| Compound | Symmetry | Case | Functional | Remark | Result |
|---|---|---|---|---|---|
| WAlGe | I4mm | - | TM | - | density of electronic states g(E) within roughly 0.4 eV on either side of the Fermi level 0.444 states/eV per atom |
| VNiGa | I4mm | (110) slab, t_film = 11.3 Å | hybrid DFT (HSE06) | - | E_vac − E_F 4.37 eV |
| Zr4TaN4 | I4/m | - | optPBE-vdW | - | density of electronic states g(E) within roughly 0.4 eV on either side of the Fermi level 0.333 states/eV per atom |
| Ge2Bi2Se5 | - | Br on the Se site (Br_Se) (next to 3 Bi) in a sheet, 20% Br doping | hybrid DFT (HSE06) | doubtful | E_vac − E_F 4.40 eV |
| Ba2Au3SnSb4 | C222 | Sr on the Ba site (Sr_Ba), 1 in every 6 substituted | DFT-PBEsol | - | density of electronic states g(E) within roughly 0.4 eV on either side of the Fermi level 0.338 states/eV per atom |
| SrMg3ZnO5 | Cm | - | DFT (r2SCAN) | doubtful | direction-averaged hole mass m_h (harmonic mean) 2.072 mₑ |
| Sr2Sn3O8 | C2/m | - | hybrid DFT (HSE06) | - | theoretical VBM–CBM gap 4.07 eV |
| MgSbSe2Br | C2/m | (010) slab, t_film = 7.9 Å | DFT (r2SCAN) | - | ionization potential 6.02 eV |